DFT results

formula; case; method; remark; thermochemical threshold at 0 K [eV]
gas-phase ion-pair formation e⁻ + SiMe3(NHtBu) → SiMe3⁻ + NHtBu⁺ (rearranged) + e⁻; -; B2GP-PLYP-D3(BJ)//ωB97X-D3(BJ); not checked against measurements; 8.48
gas-phase ion-pair formation e⁻ + TeH(vinyl) → TeH⁻ + C2H3⁺ + e⁻; -; ωB97M-V//ωB97X-D3(BJ); not checked against measurements; 9.03
gas-phase electron-impact dissociative ionization CF3SH + e⁻ → CF3S⁺ (rearranged) + H + 2e⁻; parent molecule: trifluoromethanethiol; r2SCAN-D4//ωB97X-D3(BJ); not checked against measurements; 13.04
dissociative electron attachment to gas-phase GaBr2 yielding Br⁻ and GaBr; -; CCSD(T)//ωB97X-D3(BJ); not checked against measurements; -1.79
gas-phase ion-pair dissociation e⁻ + XeF2 → XeF⁺ + F⁻ + e⁻; -; CCSD(T)//ωB97X-D3(BJ); not checked against measurements; 9.44
gas-phase dissociative ionization e⁻ + InMe3(NCMe) → InMe3 + MeCN⁺ + 2 e⁻; NCMe: acetonitrile; B2GP-PLYP-D3(BJ)//ωB97X-D3(BJ); not checked against measurements; 12.55
gas-phase dissociative electron attachment e⁻ + Ni(dmap) → Ni + dmap⁻; dmap: 1-dimethylamino-2-propoxo; ωB97M-V//ωB97X-D3(BJ); "not checked against measurements; the double hybrid and the other functionals disagree"; 1.95
the gas-phase dissociative ionization e⁻ + TeMe(SiH3) → TeMe⁺ + SiH3 + 2 e⁻; -; B2GP-PLYP-D3(BJ)//ωB97X-D3(BJ); not checked against measurements; 10.89
gas-phase ion-pair formation e⁻ + WCl5(NEtMe) → WCl4(NEtMe)⁺ + Cl⁻ + e⁻; -; r2SCAN-D4//ωB97X-D3(BJ); not checked against measurements; 6.39
gas-phase dissociative electron attachment e⁻ + SiCl2(SMe2) → SiCl(SMe2) + Cl⁻; -; CCSD(T)//ωB97X-D3(BJ); not checked against measurements; 0.73
gas-phase dissociative electron attachment e⁻ + SiF(OMe)2 → SiF(OMe) + OCH3⁻; -; r2SCAN-D4//ωB97X-D3(BJ); not checked against measurements; 1.50
the gas-phase dissociative electron attachment e⁻ + SiFCl → SiCl⁻ + F; -; CCSD(T)//ωB97X-D3(BJ); not checked against measurements; 5.11